r2SCAN on r2SCAN+rVV10 geometries run on pristine W(110), surface W atom (bonded to 10 W, and to C and In of the adsorbate; level with the adsorbate-free surface's top heavy atom) beside the adsorbed product of the step InMe3 → InMe2* + Me*, adsorbed at an areal density of 0.88/nm² (remark: the product may have lower forms) finished: ground-state Bader charge of W = 0.21 e, Bader charge of W with the core hole (hole charge included) = -0.38 e
r2SCAN on r2SCAN+rVV10 geometries run on ZnO(10-10) (wurtzite), fluorinated, 11.9 F per square nanometre, W atom (in F6W; bonded to 6 F, and to O of the surface) of reacted WF6 (split into F5W (on O and Zn) and F (on Zn)), adsorbed at an areal density of 0.75/nm² (remark: the surface is metastable, as it has a lower form; other products may be lower) finished: ground-state Bader charge of W = 3.28 e
r²SCAN run on W_i in a-SiN:H ([H] = 20 at.%), total cell charge +3, mean over cells of the lowest-energy site (remark: the glass is a bond-switching model) finished: atoms-in-molecules (AIM) charge on W = 1.94 e, total spin moment of the cell = 1.5 Bohr magnetons
r²SCAN run on 2H-tungsten diselenide, Mo–H complex (Mo_W–H_i), 2H polytype, experimental lattice constants, charge state +1 finished: q_Bader(W) for one atom 0.9 Å from the defect center = 1.17 e, average partial charge from Bader analysis of 4 selenium atoms 2.3 Å away from the defect center = -0.50 e, average partial charge from Bader analysis of 4 selenium atoms 3.3 Å away from the defect center = -0.50 e, q_Bader(W) for one atom 3.4 Å from the defect center = 1.16 e, q_Bader(W) for one atom 4.1 Å from the defect center = 1.16 e, average partial charge from Bader analysis of 4 selenium atoms 4.7 Å away from the defect center = -0.51 e
r2SCAN on r2SCAN+rVV10 geometries run on bare β-Ga2O3(010), W atom (in F5W; bonded to 5 F, and to 2 O of the surface) of reacted WF6 (split into F5W (on Ga and O) and F (on Ga)), coverage 0.73 per nm² (remark: the surface is metastable, as it has a lower form; other products may be lower; less sure, as electrons probably drifted into a level that the hole pulls down) finished: Bader charge of W with the core hole (hole charge included) = 3.06 e, change in adsorbate Bader electron population from the ground state to the core-hole state (overestimates electron transfer) = 0.72
r2SCAN on r2SCAN+rVV10 geometries run on (NH2 + H)/AlN(10-10) (one Al-NH2 bond per top Al, one N-H bond per top N), W atom (in F5W; bonded to 5 F, and to 2 N of the surface) of reacted WF6 (split into F5H2NW (with NH2 from the slab, on N) and F (on Al)), adsorbed at an areal density of 1.08/nm² (remark: other products may be lower; less sure, as electrons probably drifted into a level that the hole pulls down) finished: Bader charge of W with the core hole (hole charge included) = 2.96 e, change in adsorbate Bader electron population from the ground state to the core-hole state (overestimates electron transfer) = 0.76
r²SCAN run on MoSi2 (molybdenum disilicide) (I4/mmm, #139), cleavage fracture on a (001) plane decorated with W_Mo substitutional defects, C11b structure, 2.44 W per nm² or 1 per 4 primitive cells of the plane, neutral cell, cut between atomic planes 1.33 Å apart, with Si outermost on both sides, with W in the crystal before cleaving finished: partial charge on tungsten from Bader analysis = 0.01 e, nearest W–Si separation = 2.606 Å, out-of-plane expansion at the sheet = -0.01 Å
r²SCAN run on Al1 Mo3 (Pm-3n, #223), W on the Mo site finished: partial charge on tungsten from Bader analysis = -0.88 e, atomic magnetic moment of tungsten = 0 Bohr magnetons, relaxation volume = 0.3 Å3, nearest W–Mo separation = 2.49 Å, nearest W–Al separation = 2.77 Å
r²SCAN run on an extra W atom in amorphous HfAl2O5, charge +4, mean over cells (remark: a learned potential made the glass) finished: Q_Bader(W) at the initial minimum of the migration path = 2.35 e, total magnetic moment in the initial state of migration = 0.0 Bohr magnetons, d_min(W–X), X = any atom, migration initial state = 1.81 Å, glass strain energy at the initial minimum of the migration path = 10.62 eV